| Compound | Case | Theory | Remark | ΔΦB,n (> 0 when the effective work function increases) [eV] |
|---|---|---|---|---|
| a Ti vacancy in a stack of amorphous ZrO2 between TiN(001) electrodes with 5.2 more O per nm² | in the electrode's outer plane at interface 1, at a site bonded to 5 N + 1 O, 8.6×10¹³ per cm² | LAK | one site in one model; includes another atom's leaving its site; includes a wider rearrangement of the stack; another form of the defect shifts it differently; only its sign was checked against measurements | 0.01 |